shorted metal-ferroelectric-metal structure of Pca2_1 HfO2(001) with Mo(110) as top and bottom electrodes, 8 cation planes thick, bcc Mo strained to fit the film, abrupt single-domain model, polarization counted from cubic fluorite, with 1 O added for each outermost cation at its top interface, polarized toward the top interface
functional: PBEsol with a finer k-mesh on r2SCAN+rVV10 geometries
remark: not checked against measurements; an energy is sensitive to the k-mesh; includes any change in the interface's reconstruction
uncorrected oxygen incorporation energy at the stoichiometric interface with respect to O2 at 0 K: -4.06 eV per O added

amorphous In-Ga-Zn oxide (In:Ga:Zn = 4:1:1), In atom (neighbours O at 2.07, 2.11, 2.22, 2.22, 2.26 and 2.30 Å; nearest metal Ga at 3.06 Å; 2.69 Å from the defect) at interstitial H (charge +1; as a hydroxyl; nearest metals In at 2.4 Å, In at 2.6 Å, In at 2.7 Å, Ga at 2.8 Å and Ga at 2.8 Å)
functional: LAK ΔSCF on r2SCAN geometries
remark: not checked against measurements; a learned potential made the glass; includes a lasting rearrangement of the glass; without the cell's charged background, about 0.2 eV higher per unit of positive charge
In 3d XPS binding energy shift vs. the mean over In atoms in the defect-free film: 0.22 eV